Within HSE06, Zn<sub>4</sub>IrMn (C2/m) (+0.5% [100] uniaxial strain) is found to have a calculated energy band gap of 0.00 eV. Pd<sub>4</sub>LaSi (Cmmm) was studied in r2SCAN (remark: doubtful: it includes the strain energy of another functional's geometry), where its enthalpy of formation equals -0.84 eV per atom. Within BEEF-vdW, Cu3FeSe2S2 (Cmm2) is found to have a net magnetization of 0.38 μB/atom. Within SevenNet-l3i5 (machine-learned potential), CuPt<sub>5</sub> (P-62m) (remark: without LO-TO splitting) is found to have a maximum zone-center phonon frequency (no LO-TO splitting) of 159 cm⁻¹. Y2P (P4/nmm) was studied in HSE06, where its incompressibility equals 78 GPa. Zr3Pd4Sb2As2 (I-42m) was studied in r2SCAN, where its directionally averaged hole effective mass (harmonic mean) equals 0.403 m_0. NiCo<sub>4</sub>Rh<sub>3</sub> (Pm) was studied in MACE-MPA-0 (machine-learned potential), where its enthalpy of formation equals 0.06 eV per atom. Bi<sub>2</sub>PbMg (P4/mmm) was studied in PET-OMat-S (machine-learned potential), where its volume equals 29.7 Å3/atom. C<sub>10</sub>H<sub>8</sub>P<sub>3</sub>O<sub>6</sub>V (C2) was studied in rVV10, where its enthalpy of formation equals -0.41 eV per atom. Within r2SCAN, Rh2O3(II)-type Fe<sub>2</sub>O<sub>3</sub> (+1% strain along [100], no Poisson relaxation) is found to have a net magnetization of 2.00 μB/atom. In experiments on unstrained Fe2O3 (γ, defect spinel, Fd-3m), the saturation moment per atom is 0.472 μB (4.2 K). Within MS1, Ag2Cu2O3 (I41/amd) (at 9 GPa) (remark: doubtful) is found to have an electronic density of states near the Fermi level (within about 0.4 eV) of 0.441 states/eV per atom and a largest atomic spin magnetic moment of 0.000 μ_B. BaHfAsPO8 (Cm) (+1.6% biaxial strain in the (100) plane) was studied in mBJ (remark: doubtful), where its directionally averaged hole effective mass (harmonic mean) equals 5.927 m_0. Au<sub>2</sub>BaSiS<sub>3</sub>Se (P1) (ordered P1 structure with 40% unlike-atom pairs) was studied in BEEF-vdW (remark: doubtful: it includes the strain energy of another functional's geometry), where its energy measured from that of the P1 ordering with an unlike-pair fraction of 50% equals -0.848 meV per atom. Within r2SCAN, Ti<sub>4</sub>C<sub>3</sub>Pb (R-3m) is found to have an electronic density of states near the Fermi level (within about 0.2 eV) of 0.446 states/eV per atom. Within LDA, ordered In<sub>0.75</sub>Al<sub>0.25</sub>As (Cm) (ordered P1 structure with 46% unlike-atom pairs) (remark: doubtful: it includes the strain energy of another functional's geometry) is found to have an energy relative to the ordered Cm structure of -4.072 meV per atom. CoMnSi (I4mm) was studied in PBEsol, where its v<sub>L</sub> (polycrystal) equals 7.095 km/s, its transverse elastic wave velocity in the polycrystal equals 3.756 km/s and its Debye temperature from elastic wave velocities equals 568.2 K. Sn<sub>3</sub>Hf<sub>2</sub>S<sub>6</sub>Se<sub>4</sub> (P3m1) was studied in r2SCAN+D3(BJ), where its m<sub>e</sub>* equals 0.54 m_0. Within HISS+SOC, Ga<sub>5</sub>AlCu<sub>2</sub>La<sub>2</sub> (Amm2) (+2.4% strain along [001], no Poisson relaxation) is found to have a calculated energy band gap of 0.00 eV. Within MACE-MPA-0 (machine-learned potential), Pb5SSeTe3 (R3m) (remark: doubtful: it relaxed to a cell whose proportions differ from the given one's by over 8%) is found to have an enthalpy of formation of -0.31 eV per atom. Within SCAN, Pb<sub>4</sub>S<sub>2</sub>SeTe (I-42m) is found to have a directionally averaged hole effective mass (harmonic mean) of 0.548 m_0. W<sub>2</sub>CrTaC<sub>3</sub> (R3m) (9 GPa) was studied in r2SCAN, where its electronic density of states near the Fermi level (within about 0.2 eV) equals 0.496 states/eV per atom. GeSe<sub>2</sub> (I-42d) (8 GPa) was studied in r2SCAN, where its m<sub>e</sub>* equals 0.35 m_0. LaGe (Cmcm) was studied in PBEsol, where its electronic density of states near the Fermi level (within about 0.2 eV) equals 0.892 states/eV per atom, its average electron speed at the Fermi level equals 3.027 10⁵ m/s, its VRH shear modulus G equals 39.12 GPa, its Hill-averaged Young's modulus equals 98.58 GPa, its ν (Hill average) equals 0.260 and its v<sub>L</sub> (polycrystal) equals 4.224 km/s. Ni<sub>2</sub>Pd<sub>5</sub>Sb (I4/mmm) was studied in LDA (remark: doubtful: it includes the strain energy of another functional's geometry), where its enthalpy of formation equals -0.13 eV per atom.